First-principles data

Task: estimate the r²SCAN+rVV10 result for a surface O atom (bonded to H and Si, and to Ru of the adsorbate; 0.1 Å above the adsorbate-free surface's top heavy atom) beside the adsorbed product of the step O-Ru(C5H5)* + N2H4 → O-Ru(NHNH2)* + CpH (earlier: RuCp2 binds at O-H and loses Cp as CpH) on α-cristobalite SiO2(101) surface with 4.9 single silanol groups per nm² (θ = 0.61 nm⁻²) (remark: the product may have lower forms).
Answer: r(O-H) 0.96 Å, r(O-Si) 1.67 Å and length of the O-Ru bond to the adsorbed species 2.21 Å

Task: estimate the r²SCAN+rVV10//rev-vdW-DF2 result for Ti(HF)NF(ads) → TiNF(ads) + HF(ads) on mixed-terminated (N/Ti) TiN(100) (remark: the same calculation in rev-vdW-DF2 missed its lab check; freeing the products takes more than this barrier; a reactant or product has no intact minimum).
Answer: activation energy from the adsorbed reactant 0.37 eV

Task: estimate the r²SCAN molecular dynamics result for one impact of a neutral 5 eV Ar atom on C(0001) (graphite) (angle to normal: 60°, impact parameters: 1.80 Å and 0.95 Å (two top-layer C atoms), slab temperature: 0 K, time: at max. force on projectile) (remark: the total energy wasn't well conserved; one trajectory, not a mean).
Answer: instantaneous projectile kinetic energy 3.93 eV

Q: What does HSE06 ΔSCF on r²SCAN geometries give for an In atom (neighbours O at 2.12, 2.14, 2.15, 2.21, 2.22 and 2.35 Å; nearest metal Ga at 2.90 Å) in amorphous In-Ga-Zn oxide (In:Ga:Zn = 3:1:1) (defect-free, quenched sample 1) (remark: not checked against measurements; a learned potential made the glass)?
A: The In 3d core-level binding energy shift relative to the In average in the defect-free film is 0.14 eV.

Task: estimate the r²SCAN-D4//ωB97X-D3(BJ) result for the gas-phase dissociative ionization e⁻ + InMe(Me-amd) → In(Me-amd)⁺ + CH3 + 2 e⁻ (Me-amd: N,N'-dimethylacetamidinato) (remark: not checked against measurements).
Answer: thermodynamic energy threshold E_thr at 0 K 7.75 eV

Q: What does HSE06 on r²SCAN geometries give for Si (Fd-3m) with Ga on 3.12% of the Si sites (1.5×10²¹ cm⁻³) (periodic array of neutral dopants, at the undoped r2SCAN lattice, no spin-orbit coupling) (remark: this method missed its lab check)?
A: The m_opt (pristine host, rigid-band model, equal hole density) is 0.394 m_e and the unscreened plasma energy of the undoped host in the rigid-band approximation at the same hole concentration is 2.33 eV.

Task: estimate the LAK on r²SCAN geometries result for a Ga atom (bonded to 5 O; 2.53 Å from the defect) at an O vacancy holding one H (charge +1; as H on metal; the missing O was bonded to 3 Ga; nearest metals Ga at 1.7 Å, Ga at 2.5 Å, Ga at 2.6 Å, Ga at 3.6 Å and Ga at 3.6 Å) in amorphous Ga2O3 (a-Ga2O3) (remark: such values missed their lab check; a learned potential made the glass; includes a lasting rearrangement of the glass).
Answer: ⁷¹Ga QCC (C_Q) 25.0 MHz

Q: What does optB88-vdW//r²SCAN+rVV10 give for MoCl5 adsorbed on a full inhibitor layer of imidazole (bound by imidazole → C3H3N2* + ½ H2; 5.9 per nm²), less one molecule per cell, on clean (110) surface of molybdenum (supercell area of 1.54 nm²) (remark: not checked against measurements; the adsorbed precursor is ionized, so this holds only at about one per cell)?
A: The E_ads of the molecule (negative = bound) is -3.79 eV.

Q: What does r2SCAN meta-GGA give for Al substituting for Au at the unstable stacking fault for 1/6[11-2] slip on (111) in gold (Au) [Fm-3m]?
A: The net atomic charge of Al from Bader analysis, site nearest the fault plane is 1.84 e, the distance between aluminum and its closest atom, for Al on the site nearest the fault plane is 2.759 Å, the Bader charge on Al in the bulk-like region far from the fault is 1.79 e, the Al nearest-neighbour distance far from the fault plane is 2.865 Å and the ΔV_rel at a site remote from the fault plane is -2.8 Å^3.

Q: What does transition-state theory on r²SCAN+rVV10 with RPBE's prefactor give for one adsorbed Cu atom on an Co(10-10) substrate (remark: this method missed its lab check on barriers; the prefactor is assumed, and may be tenfold off)?
A: The exchange frequency per pathway with a surface atom at 25 °C is 0.00012 s⁻¹, the exchange frequency per pathway with a surface atom at 100 °C is 0.25 s⁻¹, the exchange frequency per pathway with a surface atom at 250 °C is 1500 s⁻¹ and the exchange frequency per pathway with a surface atom at 400 °C is 180000 s⁻¹.

Task: estimate the r2SCAN meta-GGA result for an O atom (bonded to 3 Ga; 2.81 Å from the defect) at interstitial H (charge -1; as H on metal; nearest metals Ga at 1.6 Å, Ga at 2.9 Å, Ga at 3.1 Å, In at 3.2 Å and In at 3.2 Å) in a-InGaZnO (In:Ga:Zn = 1:4:1) (remark: not checked against measurements; a learned potential made the glass; usually not the lowest form at this charge; includes a lasting rearrangement of the glass; without the cell's charged background, about 0.2 eV higher per unit of positive charge; with the core hole its sign may differ).
Answer: O 1s XPS binding energy shift (initial-state approximation) referenced to the mean of all O sites in the defect-free film -0.10 eV and O 1s binding energy shift without final-state effects, relative to the same atom in the absence of the defect -0.15 eV

Q: What does r2SCAN meta-GGA give for the interface between fcc Rh(111) and CsCl-type IrAl(110) (listed bottom to top, 10:5 surface-cell match, strain ≤ 2.7%, close-packed rows parallel) (remark: an idealized interface)?
A: The lower rhodium net Bader charge per unit area is -4.1 e/nm² and the net Bader charge per unit area on the top IrAl is 4.1 e/nm².

Q: What does DFT (PBEsol) give for (11-22)[1-100] STGB in hcp Zr (remark: the same calculation in r2SCAN missed its lab check; a lower structure may exist; the boundary is a wide layer; sensitive to the k-points)?
A: The GB energy is 0.226 J/m2.

Task: estimate the LAK on r²SCAN geometries result for an O atom (bonded to 3 In and 1 Ga; 2.74 Å from the defect) at interstitial H (charge +1; as a hydroxyl; nearest metals Ga at 2.3 Å, In at 2.5 Å, In at 2.8 Å, In at 3.1 Å and Zn at 3.2 Å) in amorphous InGaZnO4 (cooled at 3 K/ps) (remark: such values missed their lab check; a learned potential made the glass).
Answer: C_Q(¹⁷O) -1.67 MHz

Q: What does DFT (PBEsol) give for Fe at an interstitial site in 4H-carborundum (at the energy minimum of the migration path) (remark: a rival form or path lies close; not checked against measurements)?
A: The V_rel (q = 0) is 9.2 Å^3.

Q: What does r²SCAN+rVV10 give for tricarbonyl(2,3-dimethylbutadiene)ruthenium adsorbed on bare C54-TiSi2(001) (1.57 nm² cell) (remark: not checked against measurements; the slab has a lower form)?
A: The E_ads of the molecule (negative = bound) is -3.18 eV.